Computed values

* Ba₃Ta₂S₈ (barium tantalum sulfide) [#10]: r2SCAN+rVV10 energy above the hull (EAH) 0.0 meV/atom, energy of cohesion 5.52 eV/atom, ρ_calc 5.25 g/cm^3, formation enthalpy with spin-orbit coupling -1.833 eV/atom
* Pb₃Ti₂O₇ (lead titanium oxide) [#139], valence-band holes: HSE06 with spin–orbit coupling maximum power factor divided by relaxation time at 300 K 12 ×10¹⁰ W/(m K² s), maximum power factor divided by relaxation time at 600 K 23 ×10¹⁰ W/(m K² s), maximum power factor divided by relaxation time at 900 K 36 ×10¹⁰ W/(m K² s)
* orthorhombic barium silicide [#62], at T = 300 K: DFT-r2SCAN lattice component of thermal conductivity (κl) 1.4 W/(m·K), lattice thermal conductivity without isotope scattering 1.4 W/(m·K), κ_lat (grain size 100 nm) 0.98 W/(m·K), lattice heat diffusivity 1.1 mm²/s, CV 1.28 MJ/(m³ K), Cv-weighted anharmonic phonon linewidth as % of frequency 2.4 [expt.: thermal conductivity = 1.55 W/(m K) (293 K)]
* MnTiF6 [Fm-3m]: r2SCAN+U net spin moment 0.00 Bohr magnetons per atom